DFT results

According to DFT-r2SCAN, the (001) surface of CaAg5In (space group Pnma) has a surface formation energy of 0.91 J/m².
According to DFT-r2SCAN, tetragonal ordered Hf₀.₅Zr₀.₅O₂(001) (space group P4̄m2) has a surface formation energy of 1.39 J/m².
At the DFT-r2SCAN level, cubic N1 Re2 Zr4(110) (space group Fd3̄m) shows a surface formation energy of 2.26 J/m².
At the r²SCAN+rVV10 level, the (0001) surface of SrGaGeH (space group P3m1) (remark: may be polar) shows a surface formation energy of 0.83 J/m².
At the DFT-r2SCAN level, orthorhombic B2 Ru2 Th1(101) (space group Fddd) shows a surface formation energy of 2.11 J/m².
According to DFT-r2SCAN, monoclinic B1 Fe3 Ga1(001) (space group C2/m) has a surface formation energy of 1.07 J/m².
At the DFT-r2SCAN level, monoclinic ordered In₀.₉₃₇₅Al₀.₀₆₂₅Sb(043) (space group Cm) shows a surface formation energy of 0.40 J/m².
At the DFT-r2SCAN level, the (11-20) surface of Y4Zn3In (space group R-3m) shows a surface formation energy of 1.12 J/m².
According to r²SCAN+U+rVV10, monoclinic As2 Cu1 O6(001) (space group C2/m) has a surface formation energy of 0.95 J/m².
At the DFT-r2SCAN level, the (116) surface of HfGa2 (space group I41/amd) shows a surface formation energy of 1.33 J/m².
According to r²SCAN+rVV10, the (210) surface of RaAu2Bi4 (space group P42/mnm) has a surface formation energy of 0.53 J/m².
According to r²SCAN+rVV10, tetragonal Ag1 Cs1 Sn3(105) (space group I4mm) has a surface formation energy of 0.54 J/m².
According to DFT-r2SCAN, the (011) surface of Pd15TiSe32 (space group P1) has a surface formation energy of 0.41 J/m².
At the r²SCAN+rVV10 level, tetragonal As4 Hg2 Si1 Sn1(123) (space group I4̄) shows a surface formation energy of 0.70 J/m².
At the DFT-r2SCAN level, hexagonal Al1 Ir1 Zr1(0001) (space group P6̄2m) shows a surface formation energy of 2.01 J/m².
At the DFT-r2SCAN level, tetragonal La4 O2 Si1(105) (space group I4/mmm) shows a surface formation energy of 0.68 J/m².